{"formula": "BaRh₃Sn₂", "sg": "P6/mmm", "xc": "SevenNet-0 (machine-learned potential)", "B0 [GPa]": 93}
{"formula": "LaRhNiSnSb", "sg": "P4/nmm", "xc": "BEEF-vdW", "volume [Å³/atom]": 21.3}
{"formula": "PtC", "sg": "R3̄m", "xc": "rev-vdW-DF2", "volume [Å³/atom]": 12.1}
{"formula": "Mn₂NbS₄", "sg": "C2/m", "xc": "PBEsol+SOC", "mean density of states in a window of roughly ±0.2 eV centred on EF [states/eV per atom]": 0.637, "largest atomic spin magnetic moment [μ_B]": 2.203, "largest single-atom μ_orb (magnitude) [μ_B]": 0.026}
{"formula": "Ti₂CoAl₄", "sg": "Cm", "xc": "HSE06", "theoretical Eg [eV]": 0.00}
{"formula": "C₄H₁₀F₄GeS₂", "sg": "P2₁/c", "xc": "HSE06+D3(BJ)", "remark": "doubtful", "reciprocal of the direction-averaged inverse hole effective mass [m0]": 8.290}
{"formula": "Rb₂InBr₄Cl", "sg": "I4mm", "xc": "MVS", "theoretical Eg [eV]": 3.78}
{"formula": "PuIn₂", "sg": "Cmmm", "xc": "r2SCAN", "remark": "not the ground state; doubtful: it relaxed to a cell whose proportions differ from the given one's by over 8%", "volume [Å³/atom]": 26.0}